DFT results

When RhCu2Al3 [P-3m1] is calculated with r2SCAN, the DOS within ~0.2 eV of EF is 0.218 states/eV per atom, the direction-averaged Drude plasma frequency is 6.139 eV, the basal-plane Drude plasma energy ħω_p is 6.557 eV, the c-axis unscreened plasma energy is 5.201 eV, the direction-averaged ρλ is 12.31 10⁻¹⁶ Ω m² and the ab-plane ρ × λ is 10.87 10⁻¹⁶ Ω m².
When Ga2AsBi [R3m] (cell parameters taken from Ga2AsSb) is calculated with OFR2, the DOS within ~0.2 eV of EF is 0.067 states/eV per atom.
We ran PBEsol on L12 Pt3Ag (-1% strain applied along the [110] axis) (remark: doubtful) and found that its DOS within ~0.2 eV of EF is 0.908 states/eV per atom.
We ran LDA on TiRu7 [P-6m2] and found that its DOS within ~0.2 eV of EF is 0.998 states/eV per atom.
When Sc2S [P4/nmm] (biaxially strained by +1.5% in the (100) plane, cell otherwise fixed) is calculated with HSE06, the DOS within ~0.2 eV of EF is 0.560 states/eV per atom, the ΔE vs. the undeformed cell is 4.885 meV atom⁻¹ and the mean in-plane stress σ∥ (positive = tensile) is 2.506 GPa.
When Si3C [C2/m] (+0.75% (001) biaxial strain) is calculated with r2SCAN, the DOS within ~0.2 eV of EF is 0.183 states/eV per atom.
We ran LDA on HfTe2S [P21/m] and found that its DOS within ~0.2 eV of EF is 0.220 states/eV per atom.
When LaIrIn3 [I4mm] is calculated with N12, the DOS within ~0.2 eV of EF is 0.596 states/eV per atom.
When Al5N2P2Sb [R3m] is calculated with r2SCAN+SOC (remark: doubtful), the DOS within ~0.2 eV of EF is 0.173 states/eV per atom.
We ran SCAN on ScZrW4 [F-43m] and found that its DOS within ~0.2 eV of EF is 0.660 states/eV per atom.
We ran MS-B86bl on GeSi3 [Cc] (-1.5% strain applied along the [100] axis) and found that its DOS within ~0.2 eV of EF is 0.064 states/eV per atom.
When Sr2SnPbSi [Pm] is calculated with r2SCAN, the DOS within ~0.2 eV of EF is 0.350 states/eV per atom.
We ran vdW-DF3-opt1 on BaZnGaSi2 [I-4m2] and found that its DOS within ~0.2 eV of EF is 0.215 states/eV per atom.
We ran AM05 on W3V [Cmcm] (cell parameters taken from Nb3V) and found that its DOS within ~0.2 eV of EF is 0.429 states/eV per atom.
When Sr2PtCo3 [R-3m] is calculated with BLYP, the DOS within ~0.2 eV of EF is 1.134 states/eV per atom, the degree of spin polarisation around EF is -60.01 % and the maximum site-projected spin moment is 1.449 Bohr magnetons.
We ran r2SCAN+rVV10 on V4NiPd [Cmmm] (-1.5% (001) biaxial strain) and found that its DOS within ~0.2 eV of EF is 0.961 states/eV per atom, its ΔE vs. the undeformed cell is 2.854 meV atom⁻¹ and its mean in-plane stress σ∥ (positive = tensile) is -2.263 GPa.
We ran r2SCAN+D3(BJ) on Hf2SSe2Te [P3m1] (+1.5% strain along [11-20], no Poisson relaxation) and found that its DOS within ~0.2 eV of EF is 0.159 states/eV per atom, its ΔE vs. the undeformed cell is 2.033 meV atom⁻¹ and its uniaxial stress σ (positive in tension) is 1.676 GPa.
We ran HSE06 on RhIn2 [P4/mmm] (remark: doubtful) and found that its DOS within ~0.2 eV of EF is 0.386 states/eV per atom.
We ran HSE06 on gamma-TiAl (shear strain of +2.4% between the [001] and [110] directions) and found that its DOS within ~0.2 eV of EF is 0.554 states/eV per atom, its mean Fermi speed is 5.431 10⁵ m/s, its ΔE vs. the undeformed cell is 3.707 meV atom⁻¹ and its σ_shear is 3.082 GPa.
We ran HSE06 on Cu2As [Fm-3m] (cell parameters taken from Rh2As) and found that its DOS within ~0.2 eV of EF is 0.303 states/eV per atom and its mean Fermi speed is 10.43 10⁵ m/s.
When Si4C3Ge [P-43m] is calculated with LDA (remark: doubtful: the k-mesh, or the interpolation on it, may be too coarse), the DOS within ~0.2 eV of EF is 0.141 states/eV per atom.
When CdSiN2 [R-3m] is calculated with r2SCAN, the DOS within ~0.2 eV of EF is 0.164 states/eV per atom and the mean Fermi speed is 2.222 10⁵ m/s.
When Mg2ZrPd [P4/mmm] is calculated with r2SCAN, the DOS within ~0.2 eV of EF is 0.876 states/eV per atom, the direction-averaged Drude plasma frequency is 4.722 eV, the basal-plane Drude plasma energy ħω_p is 5.064 eV, the c-axis unscreened plasma energy is 3.950 eV, the direction-averaged ρλ is 10.16 10⁻¹⁶ Ω m² and the ab-plane ρ × λ is 8.636 10⁻¹⁶ Ω m².
We ran HSE06 on Sc2ZnIn [P4/mmm] and found that its DOS within ~0.2 eV of EF is 0.498 states/eV per atom, its mean Fermi speed is 4.206 10⁵ m/s, its Voigt–Reuss–Hill shear modulus is 45.76 GPa, its aggregate Young's modulus Y (VRH) is 114.4 GPa, its elastic stiffness coefficient c11 is 106.0 GPa and its elastic stiffness coefficient c12 is 59.32 GPa.